{"formula": "non-crystalline InGaZnO₄ formed by cooling at 270 kelvin per picosecond", "case": "O atom (bonded to 2 In and 1 Ga; 3.85 Å from the defect) at interstitial H (charge -1; as H on metal; nearest metals Zn at 1.7 Å, In at 1.8 Å, Ga at 3.0 Å, Zn at 3.0 Å and Ga at 3.5 Å)", "xc": "LAK on r2SCAN geometries", "remark": "such values missed their lab check; a learned potential made the glass; usually not the lowest form at this charge", "quadrupole coupling C_Q of ¹⁷O [MHz]": 5.09}